Within DFT (r2SCAN), the Ag$_{\mathrm{Mg}}$[0] defect in Ag$_{2}$MgBa$_{3}$ (P4/mmm) (24-atom host supercell, chemical potentials taken from the elemental phases) (remark: doubtful) is found to have an E$_{f}$ of -0.12 eV.
Within DFT (r2SCAN), the Ge$_{\mathrm{i}}$[0] defect in Fr$_{2}$GeP$_{2}$ (Ibam) (30-atom host supercell, chemical potentials taken from the elemental phases) is found to have an E$_{f}$ of 2.08 eV.
The V$_{\mathrm{Se}}$[0] defect (site 2 of 8) in GaIn$_{3}$Se$_{4}$ (P1) (32-atom host supercell, chemical potentials taken from the elemental phases) was studied in r2SCAN+D3(BJ), where its E$_{f}$ equals 2.53 eV.
A neutral Ti vacancy (site 3 of 4) in Ti5VC3 (Cmmm) (36-atom cell, from the pure elements) was studied in vdW-DF2 (remark: doubtful: it includes the strain energy of another functional's geometry), where its E$_{f}$ equals 3.53 eV.
The V$_{\mathrm{Al}}$[0] defect (next to 3 As and 1 Sb) in Al$_{6}$As$_{5}$Sb (C222) (24-atom host supercell, chemical potentials taken from the elemental phases) was studied in DFT-LDA (remark: doubtful: it includes the strain energy of another functional's geometry), where its E$_{f}$ equals 3.64 eV.
Within MACE-MPA-0+D3(BJ) (machine-learned potential), a neutral Al vacancy (site 2 of 3) in ScAlN2 (P4mm) (48-atom cell, from the pure elements) is found to have an E$_{f}$ of 6.72 eV.
The Cu$_{\mathrm{Pd}}$[0] defect in InCuPd$_{2}$ (P4/mmm) (32-atom host supercell, chemical potentials taken from the elemental phases) was studied in DFT (PBEsol), where its E$_{f}$ equals 0.89 eV.
Within vdW-DF2, the V$_{\mathrm{Al}}$[0] defect (next to 9 Al and 3 Cu) in Al$_{10}$CuMo (P$\bar{1}$) (36-atom host supercell, chemical potentials taken from the elemental phases) (remark: doubtful: it includes the strain energy of another functional's geometry) is found to have an E$_{f}$ of -0.44 eV.
The v$_{\mathrm{S}}$[0] defect (site 2 of 4) in VW$_{3}$S$_{4}$Se$_{4}$ (P3m1) (36-atom host supercell, chemical potentials taken from the elemental phases) was studied in DFT (r2SCAN) (remark: doubtful: it includes the strain energy of another functional's geometry), where its E$_{f}$ equals 1.60 eV.
Within vdW-DF3-opt1, a neutral Li interstitial in InGa3P2As2 (Amm2) (32-atom cell, from the pure elements) (remark: doubtful: it includes the strain energy of another functional's geometry) is found to have an E$_{f}$ of 0.12 eV.
Within r2SCAN+D3(BJ)-ATM, a neutral O vacancy (next to 1 Hf and 1 Mo) in Ba3Hf2MoO9 (P-3m1) (30-atom cell, from the pure elements) is found to have an E$_{f}$ of 5.85 eV.
Within DFT-LDA, the Rh$_{\mathrm{Bi}}$[0] defect in BiRh$_{2}$MgO$_{6}$ (R3) (40-atom host supercell, chemical potentials taken from the elemental phases) (remark: doubtful: it includes the strain energy of another functional's geometry) is found to have an E$_{f}$ of 1.47 eV.
Within TM, a neutral Ti vacancy (site 4 of 4) in ZrNbTi6Si8 (P2/m) (32-atom cell, from the pure elements) (remark: doubtful: it includes the strain energy of another functional's geometry) is found to have an E$_{f}$ of 2.33 eV.
Within MACE-MPA-0 (machine-learned potential), the V$_{\mathrm{Ta}}$[0] defect (next to 8 Ta) in Ta$_{5}$Ti$_{2}$ (I4/mmm) (35-atom cell, Ta-rich growth conditions) is found to have an E$_{f}$ of 2.73 eV.
Within optB88-vdW, the V$_{\mathrm{Hf}}$[0] defect in AgNbHf$_{2}$ (P4/mmm) (32-atom host supercell, chemical potentials taken from the elemental phases) (remark: doubtful: it includes the strain energy of another functional's geometry) is found to have an E$_{f}$ of 2.70 eV.
The Hf$_{\mathrm{Mg}}$[0] defect in ZnPtHfMg (F$\bar{4}$3m) (32-atom host supercell, chemical potentials taken from the elemental phases) was studied in SG4 (remark: doubtful: it includes the strain energy of another functional's geometry), where its E$_{f}$ equals -0.01 eV.
Within PBEsol+D3(BJ), the V$_{\mathrm{Al}}$[0] defect (site 4 of 4) in Al$_{4}$GaB$_{3}$N$_{8}$ (Cm) (32-atom host supercell, chemical potentials taken from the elemental phases) (remark: doubtful: it includes the strain energy of another functional's geometry) is found to have an E$_{f}$ of 8.72 eV.
Within DFT (r2SCAN), the Co$_{\mathrm{i}}$[0] defect in CoMg (Fd$\bar{3}$m) (24-atom cell, Mg-rich growth conditions) is found to have an E$_{f}$ of 1.83 eV.
A neutral Pt-on-Ir antisite in YIrPtSi2 (P4/nmm) (40-atom cell, from the pure elements) was studied in hybrid DFT (HSE06) (remark: doubtful: it includes the strain energy of another functional's geometry), where its E$_{f}$ equals 0.19 eV.
A neutral S-on-Se antisite in Hf3S4Se2 (P31m) (27-atom cell, from the pure elements) was studied in HSE06+D3(BJ) (remark: doubtful: it includes the strain energy of another functional's geometry), where its E$_{f}$ equals -0.48 eV.
Within SevenNet-0 (machine-learned potential), the V$_{\mathrm{La}}$[0] defect (next to 5 Ga and 2 Rh) in Ga$_{3}$RhLa$_{4}$ (Pmm2) (32-atom host supercell, chemical potentials taken from the elemental phases) is found to have an E$_{f}$ of 1.91 eV.
Within OFR2, the In$_{\mathrm{Y}}$[0] defect in In$_{4}$ScY$_{2}$La (R$\bar{3}$m) (32-atom host supercell, chemical potentials taken from the elemental phases) (remark: doubtful: it includes the strain energy of another functional's geometry) is found to have an E$_{f}$ of 0.48 eV.
Within DFT (r2SCAN), the W$_{\mathrm{Mo}}$[0] defect in MoWNb$_{2}$ (P4/mmm) (32-atom host supercell, chemical potentials taken from the elemental phases) is found to have an E$_{f}$ of 0.20 eV.
Within DFT (PBEsol), a neutral Ti-on-Pd antisite (site 3 of 5) in TiPd14Sn (P4/mmm) (32-atom cell, from the pure elements) is found to have an E$_{f}$ of -2.46 eV.
Within hybrid DFT (HSE06), the Ga$_{\mathrm{i}}$[0] defect in GaIn$_{6}$Sb$_{7}$ (P1) (28-atom host supercell, chemical potentials taken from the elemental phases) (remark: doubtful: it includes the strain energy of another functional's geometry) is found to have an E$_{f}$ of 1.73 eV.
Within DFT (r2SCAN), a neutral Sb vacancy (site 2 of 4) in InGa5Sb6 (R3) (24-atom cell, from the pure elements) is found to have an E$_{f}$ of 3.29 eV.
A neutral Pb-on-In antisite in a sheet of In2PbF4 (28-atom cell, from the pure elements) was studied in vdW-DF2 (remark: doubtful: it includes the strain energy of another functional's geometry), where its E$_{f}$ equals 1.52 eV.
A neutral Cu interstitial in Mg2Zn3S4Te (Cm) (30-atom cell, from the pure elements) was studied in DFT-LDA (remark: doubtful: it includes the strain energy of another functional's geometry), where its E$_{f}$ equals 2.01 eV.
Within hybrid DFT (HSE06), a neutral O interstitial in Ra2LuSbO6 (Fm-3m) (30-atom cell, from the pure elements) (remark: doubtful: it includes the strain energy of another functional's geometry) is found to have an E$_{f}$ of 4.65 eV.
The V$_{\mathrm{Sr}}$[0] defect (site 1 of 2) in InSr$_{2}$KBr$_{6}$ (R3) (30-atom host supercell, chemical potentials taken from the elemental phases) was studied in DFT (PBEsol), where its E$_{f}$ equals 4.64 eV.
Within DFT (r2SCAN), the Mg$_{\mathrm{Zn}}$[0] defect in Zn$_{2}$MgSr$_{5}$ (Fmmm) (32-atom host supercell, chemical potentials taken from the elemental phases) is found to have an E$_{f}$ of 0.45 eV.
Within PET-OMat-S (machine-learned potential), the V$_{\mathrm{Zn}}$[0] defect (8-fold site) in Zn$_{4}$Mg$_{6}$Sr (P$\bar{6}$m2) (33-atom host supercell, chemical potentials taken from the elemental phases) is found to have an E$_{f}$ of 0.85 eV.